N_O in amorphous In-Ga-Zn-O (In:Ga:Zn = 4:2:3) (threefold O site in the pristine host, with Ga at 1.85 Å, Zn at 1.87 Å and In at 2.14 Å) was studied in HSE06 (remark: a learned potential made the glass; not checked against measurements, and a related check on crystals missed; a single hole may be bound too weakly; one site in one model), where its effective U of the defect equals 0.16 eV.

Within r2SCAN + T-matrix and Boltzmann transport, H at an interstitial site in zinc-blende AlAs (charge state -1, free-carrier scattering neglected, defect concentration 1 × 10²⁰ cm⁻³, T = 300 K, RTA) (remark: this method missed its lab check on dopants that give free carriers; the defect's scattering is probably a little low) is found to have a phonon frequency at 50% cumulative lattice thermal conductivity of 1.7 THz and a cutoff phonon mean free path for 50% accumulation of κ_lat of 380 nm.

Within r2SCAN + SOC, bcc Mg (remark: not checked against measurements; the lattice has imaginary phonons at 295 K in one or more functionals) is found to have a total Fermi surface area, summed over both spins of 33.5 Å⁻², an average Fermi velocity of 12.7 ×10⁵ m/s and an electronic density of states at the Fermi energy, N(E_F) of 0.386 states/(eV atom).

Within HISS, N on O's site in amorphous In-Ga-Zn oxide (In:Ga:Zn = 3:2:1) (at an O site originally bonded to Ga at 1.87 Å, Zn at 2.04 Å, Zn at 2.09 Å, In at 2.10 Å) (remark: a learned potential made the glass; not checked against measurements, and a related check on crystals missed; a single hole may be bound too weakly; one site in one model; includes a lasting rearrangement of the glass) is found to have a (+1/0) defect level below the bottom of the conduction band of 1.63 eV and a (+1/0) defect level above the top of the valence band of 1.82 eV.

the gas-phase dissociative electron attachment e⁻ + GaMe(NiPr2) → Ga(NiPr2) + CH3⁻ was studied in PBE0-D3(BJ)//ωB97X-D3(BJ) (remark: not checked against measurements), where its thermodynamic energy threshold E_thr at 0 K equals 1.14 eV.

Bis(ethylbenzene)molybdenum adsorbed on a full inhibitor layer of butylphosphonic acid (bound by BuPO3H2 + OH* → PC4H10O3* + H2O; 5.4 per nm²) on amorphous Al₂O₃ surface bearing 7.2 OH groups per nm² (1.11 nm² supercell) was studied in transition-state theory on HSE06-D3(BJ)//r2SCAN+rVV10 (remark: not checked against measurements; crowded by its periodic images; one patch of a glass that a learned potential made; the reference layer relaxed to a lower form; the slab has a lower form; with estimated vibrations), where its Arrhenius E_a for molecular desorption at 250 °C equals 0.69 eV, its base-10 logarithm of the rate constant for desorption of the intact molecule in s⁻¹ at 150 °C equals 10.2, its base-10 logarithm of the rate constant for desorption of the intact molecule in s⁻¹ at 250 °C equals 11.8 and its base-10 logarithm of the rate constant for desorption of the intact molecule in s⁻¹ at 350 °C equals 12.9.

Within r2SCAN-D4//ωB97X-D3(BJ), the gas-phase dissociative electron attachment e⁻ + InH2(tBu) → InH(tBu) + H⁻ (remark: not checked against measurements) is found to have a thermodynamic energy threshold E_thr at 0 K of 2.12 eV.

Within HSE06, a Si dangling bond (backed by three C) near the interface of SiO2 on 4H-SiC(1-100) (0.2 Å into the 4H-SiC from interface 1, total charge 0, reaction: Si• + H2 → Si-H + H) (remark: one path at one site in one model; the end was held apart, and is no minimum; this method missed its lab check) is found to have a ΔE_rxn of 0.96 eV.

Si-H scission by HF (aq., Si(GeH₃)₂(OH)-H cluster for SiGe) (plus 3 explicit H2O, etchant conc. 1 M, proceeding associatively) was studied in LC-ωPBE-D3(BJ)/SMD//B3LYP-D4 (remark: this method missed its lab check), where its ΔG(separated reactants → reactant complex) at 25 °C equals 14.0 kJ/mol, its free energy of TS1 with respect to the isolated reactants at 25 °C (Si–F formation with 2 H transfers) equals 55.9 kJ/mol, its Gibbs free energy change for forming the intermediate adduct from the separated reactants at 25 °C equals 60.2 kJ/mol, its ΔG(TS2, Si–H cleavage + H transfer) vs. separated reactants at 25 °C equals 72.2 kJ/mol and its ΔG_PC relative to isolated reactants (T = 25 °C) equals -65.6 kJ/mol.

A neutral C atom on Si's site in clean Si(001)-2×1, with its top layer of P (2.36 nm² cell) was studied in RPBE//r2SCAN+rVV10 (remark: r2SCAN+rVV10 missed its lab check), where its ΔE_seg (L9 → L2), <0 favourable equals 0.84 eV, its segregation energy from the ninth to the third atomic layer (between the dimer rows), negative if favourable equals 0.79 eV, its segregation energy from the ninth to the third atomic layer (under a dimer row), negative if favourable equals -1 eV, its layer-9-to-layer-4 segregation energy, inter-row position, negative values favour segregation equals 0.46 eV, its segregation energy from the ninth to the fourth atomic layer (under a dimer row), negative if favourable equals -0.59 eV and its segregation energy from the ninth to the sixth atomic layer, negative if favourable equals -0.03 eV.

Within TASK on r2SCAN geometries, zinc-blende SiC (3C, F-43m) with 6.25% P substitution on the Si sublattice (3.0×10²¹ dopants/cm³) (neutral dopants in a periodic supercell, undoped r2SCAN lattice parameters, without SOC) (remark: the same calculation in HSE06 missed its lab check) is found to have a calculated change in E_g with doping (host-like valence edge to host-like conduction edge) of -0.063 eV.

Within rev-vdW-DF2, OH on an outer site of N in free-standing monolayer MoSi2N4 (remark: such values missed their lab check) is found to have a (+1/0) defect level above the top of the valence band of -0.18 eV, a (+1/0) defect level below the bottom of the conduction band of 1.94 eV and an ε(+1/0) − E_vac of -5.76 eV.

Within ωB97M-V/C-PCM//B3LYP-D4, wet-chemical oxidation of the Ge–Ge bond in the germanium model GeH(GeH₃)(OH)-GeH₃ with aqueous H₂O₂ as the oxidant (microsolvated by 3 additional H2O, c(etchant) = 1 mol/L, oxidation in multiple steps) (remark: this method missed its lab check; the change with temperature is unreliable; ωB97M-V's barriers for Ge and SiGe are far above those from measured etch rates) is found to have a log10 of the per-bond transition state theory rate in s⁻¹ at 80 °C in 1 M etchant of -11.3.

the aqueous cleavage of the Sc-N bond of Sc(OH)2(H2O)-NHSc(OH)2(H2O) (a cluster model of ScN) by F⁻ (3 further explicit waters, etchant at 1 mol/L, a path on which the metal first binds the new group) was studied in LC-ωPBE-D3(BJ)/SMD//B3LYP-D4 (remark: this method missed its lab check; the change with temperature is unreliable; the metal has fewer neighbors than in many solids, so may react far more easily than its film; the metal may hold too few waters; ωB97M-V's barriers on metals are below measured ones; forms with a further bridge, which can be much lower, were left out), where its log10 of the per-bond transition state theory rate in s⁻¹ at 80 °C in 1 M etchant equals 6.0.

Within scalar-relativistic ωB97M-V, the isolated neutral K–Sc diatomic system (b = 0 trajectory on the lowest electronic state found, as a function of relative translational energy) (remark: not checked against measurements) is found to have a classical turning point at 1 eV of 2.391 Å, a classical turning point at 3 eV of 1.997 Å, a classical turning point at 10 eV of 1.632 Å, a classical turning point at 30 eV of 1.312 Å, a classical turning point at 100 eV of 0.969 Å and a classical turning point at 300 eV of 0.722 Å.

Within r2SCAN, an O atom (bonded to 1 Ga and 2 Zn; 3.28 Å from the defect) at an O vacancy holding one H (charge -1; as H on metal; the missing O was bonded to 2 In and 1 Ga; nearest metals Ga at 1.8 Å, In at 2.2 Å, Zn at 2.7 Å, Ga at 3.0 Å and In at 3.2 Å) in low-density non-crystalline InGaZnO₄ (mass density 4.75 g/cm³) (remark: not checked against measurements; a learned potential made the glass; it may ionize in a larger cell; metals trap two of the electrons, and in HSE06 such forms are almost never as stable as charge +1; without the cell's charged background, about 0.2 eV higher per unit of positive charge; with the core hole its sign may differ) is found to have an O 1s BE shift (initial state only) vs. mean O BE of the defect-free film of -0.83 eV and an initial-state chemical shift of the O 1s XPS binding energy from the same atom's defect-free value of 0.01 eV.

wurtzite-type GaN with calcium substituted on 16.7% and tin on 16.7% of the cation sites (relaxed lattice parameters and positions (zero stress), one Ga₃₂Ca₈Sn₈N₄₈ SQS, no configurational averaging) was studied in HSE06 (remark: not checked against measurements), where its clamped static relative permittivity perpendicular to the c axis equals 10.52 and its ε_33^S (static) equals 11.99.

Y on a lattice site in diamond cubic Si (Fd3̄m) (off-centre Y configuration, q = +1, n_def = 1 × 10^20 cm^-3, phonon–electron scattering omitted) was studied in r2SCAN + T-matrix and Boltzmann transport (remark: this method missed its lab check on dopants that give free carriers; rough, as its electronic state depends on the k-points; sensitive to a small gap between the defect's levels), where its lattice thermal conductivity κ_L at room temperature in the mass-only approximation for defect scattering equals 91.4 W/(m K) and its phonon thermal conductivity at room temperature with defect-induced force-constant changes but no mass difference equals 68.7 W/(m K).

Within HSE06 (partly with r2SCAN force constants) + T-matrix and Boltzmann transport, Pb on the C site in 3C-SiC (charge-neutral) (remark: the same calculation in r2SCAN missed its lab check) is found to have a 300 K lattice thermal conductivity at a defect density of 1E17 cm-3 of 536 W/(m K), a lattice thermal conductivity (LTC) with 1 × 10^18 defects/cm^3 at room temperature of 507 W/(m K), a k_L (300 K, defect conc. 1e19 cm⁻³) of 380 W/(m K) and a k_ph (300 K, defect conc. 1e20 cm⁻³) of 153 W/(m K).

the reaction Al(CH3CH(CH2)CH3)(EtCp)* → Al(CH3CH(CH2)CH3)* + (EtCp)* on Al/Ir-terminated IrAl(110) was studied in rev-vdW-DF2 (remark: this method missed its lab check), where its activation barrier relative to the adsorbed reactant equals 0.27 eV.

Al substituting for Hf in a TiN(111)/monoclinic HfO₂(001)/TiN(111) stack (distance to the outermost electrode plane 3.1 Å, interface 1, in HfO₂ (monoclinic), coordination 6 O, sheet density 6.3×10¹³ cm⁻²) was studied in LAK (remark: one site in one model; only its sign was checked against measurements), where its electron Schottky barrier shift (positive if the effective work function rises) equals 0.01 eV.

Within PBEsol on r2SCAN geometries, the model's 10 Pt atoms bonded to nine Pt and one O in the electrode in a stack of a-Al₂O₃ between platinum (111) contacts (remark: atoms' shifts narrowly missed their lab check; one small model of the interface) is found to have a mean initial-state Pt 4f binding energy shift relative to the electrode-interior average of -0.02 eV, a minimum Pt 4f initial-state CLS with respect to the average line position in the electrode interior of -0.11 eV and a highest Pt 4f binding energy shift without final-state screening, with zero at the mean line in the electrode interior of 0.18 eV.

Mn at the Cu/TiN coincidence phase boundary with (111) planes facing each other and N-terminated TiN (solute coverage 1 atom per 0.66 nm², 4:3 coincidence cell, 30° rotation, TiN strained -2.4% and -2.4%) was studied in PBEsol (remark: the same calculation in r2SCAN missed its lab check; an idealized interface, with no sites tried inside the TiN), where its Rice-Wang embrittlement energy per solute atom, signed negative for embrittlers and positive for cohesion enhancers, solute ending up on the TiN fracture surface equals -0.96 eV.

The reaction PH3(g) + H* → PH2* + H2(g) (exchange with a surface group; the molecule's H atom bonds to the surface group's H atom, and the rest of the molecule stays on the surface) at a surface P atom on H-covered In0.5Ga0.5P(001)-2×2 (one H on each dimer, 1.28 nm² cell) was studied in ωB97M-V//r2SCAN+rVV10 (remark: not checked against measurements; one random arrangement of the alloy), where its activation barrier from the adsorbed state equals 2.42 eV, its saddle-point energy relative to the separated reactants equals 2.00 eV, its reverse barrier from the adsorbed products equals 1.35 eV and its overall energy barrier including desorption (largest rise from any state to a later one) equals 2.42 eV.